Calculated properties

Task: estimate the GGA-PBE result for CoNiSn2 [P-3m1].
Answer: θD^el 312.0 K

Q: What does PET-MAD-S 1.6 (machine-learned potential) give for Al₃BN₆Sc₂ [Cm]?
A: The ΔEf is -1.41 eV per atom.